First-principles data

hexagonal lanthanum oxide, nickel dopant on a lanthanum site (Ni_La), charge -2, spin 1/2, about C1 symmetry, nucleus: La with 7 O at 2.33 to 2.98 Å, 3.51 Å from the atom with the most spin, mean of 2 alike | r2SCAN on HSE06 geometries (remark: hardly checked against measurements for such a metal; the isotropic part lacks core polarization) | ¹³⁹La Fermi contact hyperfine coupling: -6.37 MHz | b(¹³⁹La) (A∥ = a_iso + 2b): 0.60 MHz